Computed values

DFT-r2SCAN predicts that Cu3MgSc4 in Im-3m has a density of 4.50 g/cm³, an energy above competing phases of 76 meV/atom, a cohesive energy of 3.83 eV/atom and a states at Fermi level of 0.66 per eV per atom.
DFT-r2SCAN gives Hf3NZn3 in Fd-3m a bulk modulus of 150 GPa.